## reduced-density amorphous InGaZnO4 (ρ = 5.53 g cm⁻³), O atom (bonded to 2 In and 1 Ga; 3.02 Å from the defect) at an O vacancy holding two H (charge +2; as one H on metal and a hydroxyl; the missing O was bonded to 4 In; nearest metals In at 2.3 Å, In at 2.3 Å, In at 2.3 Å, In at 2.6 Å and Ga at 3.6 Å)
DFT (r2SCAN) results
remark: such values missed their lab check; a learned potential made the glass
quadrupole coupling C_Q of ¹⁷O: 4.97 MHz
field-gradient asymmetry η: 0.29

## amorphous phase of In-Ga-Zn-O with 3:1:1 cation stoichiometry, In atom (bonded to 6 O at 2.11 to 2.37 Å), defect-free, quenched sample 4
DFT (r2SCAN) results
remark: such values missed their lab check, which had only other elements; a learned potential made the glass
quadrupole coupling C_Q of ¹¹⁵In: 165 MHz
field-gradient asymmetry η: 0.38